Simulation summary

β-Ga2O3 (C2/m), N on O's site, charge +2, spin 1/2, on the O site with 3 Ga at a mean 1.91 Å, about C1 symmetry, nucleus: Ga with 3 O at 1.81 to 1.84 Å and 1 N at 1.95 Å, 1.95 Å from the atom with the most spin / DD-PBE0 on HSE06 geometries / ⁶⁹Ga quadrupole coupling constant 20.0 MHz / atomic spin population (Voronoi partitioning) 0.000 electrons
ZnGaInO4 (No. 10), gallium-vacancy pair (GaZn–VZn), Ga and Zn ordered in rows, charge 0, spin 1/2, about Cs symmetry, nucleus: Ga with 5 O at 1.86 to 2.15 Å, 4.47 Å from the atom with the most spin, mean of 2 alike / hybrid DFT (HSE06) (remark: this charge is never the stable one) / ⁶⁹Ga quadrupole coupling constant 14.2 MHz / EFG asymmetry parameter η 0.24 / atomic spin population (Voronoi partitioning) 0.000 electrons
wurtzite GaN, arsenic incorporated on the nitrogen sublattice (AsN), charge +1, spin 1/2, about C1 symmetry, nucleus: Ga with 3 N at 1.91 to 1.93 Å and 1 As at 2.31 Å, 2.31 Å from the atom with the most spin / r2SCAN on HSE06 geometries / ⁶⁹Ga quadrupole coupling constant 24.1 MHz / atomic spin population (Voronoi partitioning) 0.023 electrons